First-principles data

gaseous Cu(acac)(PH3), name: (acetylacetonato)(phosphine)copper; PBE0-D3(BJ)//ωB97X-D3(BJ) (remark: not checked against measurements; the double hybrid and the other functionals disagree); vertical ionization energy 7.42 eV; adiabatic ionization energy 6.97 eV
gaseous TiH2, name: titanium dihydride; r2SCAN-D4//ωB97X-D3(BJ) (remark: not checked against measurements); vertical ionization energy 7.73 eV; adiabatic ionization energy (the cation is rearranged) 6.90 eV; vertical electron affinity 0.49 eV
gaseous WHF2, name: difluorohydridotungsten; B2GP-PLYP-D3(BJ)//ωB97X-D3(BJ) (remark: not checked against measurements; a ground state's spin is unsure); vertical ionization energy 8.64 eV; adiabatic ionization energy 8.14 eV; vertical electron affinity 0.91 eV; adiabatic electron affinity 1.17 eV; anion vertical detachment energy 1.65 eV
gaseous Ta(allyl)Cl4, name: (allyl)tetrachlorotantalum; PBE0-D3(BJ)//ωB97X-D3(BJ) (remark: not checked against measurements); vertical ionization energy 9.22 eV; adiabatic ionization energy (the cation is rearranged) 8.24 eV; vertical electron affinity 2.03 eV; adiabatic electron affinity 2.44 eV; anion vertical detachment energy 2.79 eV
gaseous EtCHO, name: propanal; r2SCAN-D4//ωB97X-D3(BJ) (remark: this method's mean absolute error is over its lab check's limit); vertical ionization energy 9.74 eV
gaseous Ir(SiH3)(CO), name: carbonyl(silyl)iridium; CCSD(T)//ωB97X-D3(BJ) (remark: not checked against measurements); vertical ionization energy 8.43 eV; adiabatic ionization energy (the cation is rearranged) 7.75 eV; vertical electron affinity 1.27 eV; anion vertical detachment energy 3.29 eV
gaseous AlMe(vinyl), name: methyl(vinyl)aluminium; CCSD(T)//ωB97X-D3(BJ) (remark: not checked against measurements); vertical ionization energy 7.07 eV; adiabatic ionization energy 6.24 eV; vertical electron affinity 0.72 eV; adiabatic electron affinity 1.10 eV; anion vertical detachment energy 1.35 eV
gaseous OBr2, name: oxygen dibromide; B2GP-PLYP-D3(BJ)//ωB97X-D3(BJ) (remark: not checked against measurements); vertical ionization energy 10.17 eV; vertical electron affinity 1.51 eV; adiabatic electron affinity 2.47 eV; anion vertical detachment energy 3.66 eV
gaseous SbEt2, name: diethylantimony; r2SCAN-D4//ωB97X-D3(BJ) (remark: not checked against measurements); vertical ionization energy 7.50 eV; adiabatic ionization energy 7.28 eV; vertical electron affinity 0.81 eV; adiabatic electron affinity 0.92 eV; anion vertical detachment energy 0.90 eV
gaseous AsH(OH), name: hydrido(hydroxo)arsenic; r2SCAN-D4//ωB97X-D3(BJ) (remark: not checked against measurements); vertical ionization energy 8.53 eV; adiabatic ionization energy 8.46 eV; vertical electron affinity 0.54 eV; adiabatic electron affinity 0.85 eV; anion vertical detachment energy 1.08 eV
gaseous Rh(allyl)(CO), name: (allyl)(carbonyl)rhodium; r2SCAN-D4//ωB97X-D3(BJ) (remark: not checked against measurements); vertical ionization energy 7.64 eV; adiabatic ionization energy 7.53 eV; vertical electron affinity 0.76 eV; adiabatic electron affinity 1.03 eV; anion vertical detachment energy 1.20 eV
gaseous CoO(OH)2, name: dihydroxooxocobalt; ωB97M-V//ωB97X-D3(BJ) (remark: not checked against measurements; the double hybrid and the other functionals disagree); vertical ionization energy 10.70 eV
gaseous AlBr3(thf), name: tribromo(tetrahydrofuran)aluminium; r2SCAN-D4//ωB97X-D3(BJ) (remark: not checked against measurements); vertical ionization energy 9.17 eV; adiabatic ionization energy 8.97 eV; adiabatic electron affinity (the anion is in loosely held pieces) 0.38 eV; anion vertical detachment energy (the anion is in loosely held pieces) 2.94 eV
gaseous SnBrI, name: bromoiodotin; CCSD(T)//ωB97X-D3(BJ) (remark: not checked against measurements); vertical ionization energy 9.21 eV; adiabatic ionization energy 9.08 eV; adiabatic electron affinity 1.82 eV
gaseous Al(allyl), name: (allyl)aluminium; CCSD(T)//ωB97X-D3(BJ) (remark: not checked against measurements); vertical ionization energy 8.15 eV; adiabatic ionization energy (the cation is rearranged) 7.67 eV
gaseous CF3CH2OCF2CHF2, name: 1,1,2,2-tetrafluoroethyl 2,2,2-trifluoroethyl ether; r2SCAN-D4//ωB97X-D3(BJ) (remark: this method's mean absolute error is over its lab check's limit); vertical ionization energy 11.65 eV
gaseous OsS2, name: osmium disulfide; ωB97M-V//ωB97X-D3(BJ) (remark: not checked against measurements; spin-contaminated); vertical ionization energy 8.83 eV
gaseous SiHBr3, name: tribromosilane; CCSD(T)//ωB97X-D3(BJ); vertical ionization energy 10.83 eV; adiabatic ionization energy 10.41 eV
gaseous SFCl, name: chlorofluorosulfur; B2GP-PLYP-D3(BJ)//ωB97X-D3(BJ) (remark: not checked against measurements); vertical ionization energy 9.78 eV; anion vertical detachment energy 3.58 eV
gaseous AlH(SiH3), name: hydrido(silyl)aluminium; CCSD(T)//ωB97X-D3(BJ) (remark: not checked against measurements); vertical ionization energy 7.41 eV; adiabatic ionization energy 6.61 eV; vertical electron affinity 1.06 eV; adiabatic electron affinity 1.54 eV; anion vertical detachment energy 1.93 eV
gaseous As2, name: diarsenic; PBE0-D3(BJ)//ωB97X-D3(BJ); vertical ionization energy 9.64 eV; adiabatic ionization energy 9.46 eV
gaseous TaCl4(SMe), name: tetrachloro(methanethiolato)tantalum; ωB97M-V//ωB97X-D3(BJ) (remark: not checked against measurements); vertical ionization energy 9.76 eV; adiabatic ionization energy 8.77 eV; vertical electron affinity 2.31 eV; adiabatic electron affinity 2.62 eV; anion vertical detachment energy 2.86 eV
gaseous ReO2Cl2, name: dichlorodioxorhenium; r2SCAN-D4//ωB97X-D3(BJ) (remark: not checked against measurements); vertical ionization energy 9.05 eV; adiabatic ionization energy 8.62 eV; vertical electron affinity 2.16 eV; adiabatic electron affinity 2.56 eV; anion vertical detachment energy 2.87 eV
gaseous PH2(SiH3), name: (silyl)phosphine; PBE0-D3(BJ)//ωB97X-D3(BJ) (remark: not checked against measurements); vertical ionization energy 9.78 eV; adiabatic ionization energy 8.90 eV
gaseous cyclohexanone; CCSD(T)//ωB97X-D3(BJ); vertical ionization energy 9.33 eV; adiabatic ionization energy 9.14 eV
gaseous AlMe2(PH3), name: dimethyl(phosphine)aluminium; CCSD(T)//ωB97X-D3(BJ) (remark: not checked against measurements); vertical ionization energy 6.00 eV; adiabatic ionization energy 5.24 eV; vertical electron affinity 0.33 eV; adiabatic electron affinity 0.68 eV; anion vertical detachment energy 0.94 eV
gaseous TaCl3(OMe), name: trichloro(methoxo)tantalum; PBE0-D3(BJ)//ωB97X-D3(BJ) (remark: not checked against measurements); vertical ionization energy 7.24 eV; adiabatic ionization energy 6.40 eV; vertical electron affinity 0.81 eV; adiabatic electron affinity 1.41 eV; anion vertical detachment energy 2.23 eV
gaseous MoCp(CO)2, name: dicarbonyl(cyclopentadienyl)molybdenum; PBE0-D3(BJ)//ωB97X-D3(BJ); vertical ionization energy 7.16 eV
gaseous Co(acac)3, name: tris(acetylacetonato)cobalt; r2SCAN-D4//ωB97X-D3(BJ) (remark: not checked against measurements); vertical ionization energy 7.03 eV; adiabatic ionization energy 7.14 eV; vertical electron affinity 0.35 eV; adiabatic electron affinity 1.33 eV; anion vertical detachment energy 2.66 eV
gaseous TiCl(OEt), name: chloro(ethoxo)titanium; r2SCAN-D4//ωB97X-D3(BJ) (remark: not checked against measurements); vertical ionization energy 7.27 eV; adiabatic ionization energy 6.95 eV; vertical electron affinity 0.65 eV; adiabatic electron affinity 0.70 eV; anion vertical detachment energy 0.74 eV
gaseous YCl3(AsH3), name: (arsine)trichloroyttrium; PBE0-D3(BJ)//ωB97X-D3(BJ) (remark: not checked against measurements); vertical ionization energy 10.45 eV; adiabatic ionization energy 9.44 eV; vertical electron affinity 0.52 eV; adiabatic electron affinity 1.08 eV; anion vertical detachment energy 1.49 eV
gaseous RuO2F2, name: difluorodioxoruthenium; B2GP-PLYP-D3(BJ)//ωB97X-D3(BJ) (remark: not checked against measurements; spin-contaminated); vertical ionization energy 11.98 eV; adiabatic ionization energy 11.14 eV